First-principles data

Compound & Case & Functional & Remark & Result \\
\hline
Mn at the Rh(111)/TaN(0001) coincidence interface with N-terminated WC-type TaN & solute on the most compressed Rh site, one per 1.00 nm², 16:13 cell match, 13.9° rotation, TaN strain 1.5% and 1.5% & r²SCAN & not checked against measurements; an idealized interface, with no sites tried inside the TaN & solute segregation energy, referenced to a substitutional site in bulk Rh (negative values favour segregation) -0.32 eV \\
Mg segregant at the N-terminated Rh(111)/TiN(111) coincidence interface & one impurity atom per 1.00 nm², near-coincidence match of 16:13 surface cells, in-plane rotation 13.9°, misfit accommodated by straining TiN -0.4% and -0.4% & GGA-PBEsol & not checked against measurements; an idealized interface, with no sites tried inside the TiN & segregation energy at the preferred site with respect to the substitutional position in bulk Rh (negative = exothermic) -1.19 eV \\
Ni at the coincidence interface of Rh(111) with Si-terminated 3C-SiC(111) & one solute atom per 0.75 nm², matched at 4:3 surface cells, rotated by 30°, SiC strained by 0.7% and 0.7% & RPBE & not checked against measurements; an idealized interface, with no sites tried inside the SiC & segregation energy at the preferred site with respect to the substitutional position in bulk Rh (negative = exothermic) -0.08 eV \\
Hf at the Rh Σ3 (112)[1$\bar{1}$0] symmetric tilt GB (fcc) & Rh substitutional site, 3.6 Å off the boundary plane, 1 solute/0.71 nm² & r²SCAN & this method missed its lab check & solute segregation energy, referenced to a substitutional site in bulk Rh (negative values favour segregation) 0.05 eV \\